According to HSE06, KYbBr3 [Pm-3m] (-0.75% biaxial strain in the (111) plane) (remark: 4f levels left out) has a computed energy gap of 5.08 eV.